DFT results

[DFT-r2SCAN] ZnBeS2 (space group Pna2_1, No. 33) (remark: no self-trapped carrier was found): hole self-trapping energy = 0.00 eV
[DFT-r2SCAN] Li2CuPO4 (space group Pmn2_1, No. 31): hole self-trapping energy = 0.77 eV, depth of the self-trapped hole's level = 1.61 eV
[DFT-r2SCAN] zinc silicate phase II: hole self-trapping energy = 0.47 eV, depth of the self-trapped hole's level = 1.39 eV
[DFT-r2SCAN] ZnBeO2 (space group Pmc2_1, No. 26): hole self-trapping energy = 0.21 eV, depth of the self-trapped hole's level = 0.83 eV